Calculated properties

With PBE+U, we obtain for AsFe2IZr2 (space group R3m) (+2.4% shear strain between [1-100] and [0001]) a calculated band gap of 0.64 eV. With PBE, we obtain for B2FeNi (space group I-4m2) (-1.2% biaxial strain in the (001) plane) a calculated band gap of 0.00 eV. Calculations on a sheet of GeS with PBE0@PBE yield a calculated band gap of 3.12 eV. Calculations on BST50 (BaSrTi2O6) (space group Fm-3m) (-1.5% uniaxial strain along [111]) with PBE yield a calculated band gap of 1.76 eV. Measurements on Ba0.5Sr0.5TiO3 (alloy, Pm-3m) find an optical gap of 3.05 eV (film, spin-coated at 5500 rpm on Si, annealed at 850 C, Tauc plot from reflectance). Calculations on WIrO6 (space group P4/mmm) (+2.4% uniaxial strain along [001]) with SCAN yield a calculated band gap of 0.00 eV. Calculations on AgCl6GaK2 (space group Fm-3m) (-1.5% biaxial strain in the (111) plane) with HSE06@PBE yield a calculated band gap of 2.04 eV. With GFN1-xTB (tight binding), we obtain for Ge3Si (space group P3m1) (-3% biaxial strain in the (0001) plane) a calculated band gap of 0.00 eV. With LDA+SOC, we obtain for NbSSe3W (space group P3m1) a calculated band gap of 0.00 eV.